With SOGGA, we obtain for ordered Hf0.5Ti1.5CN (C2/m) a density of states within about 0.4 eV of the Fermi level of 0.335 states/eV per atom.

Calculations on B2 nickel monoaluminide (Pm-3m) with TM yield a density of states within about 0.4 eV of the Fermi level of 0.458 states/eV per atom.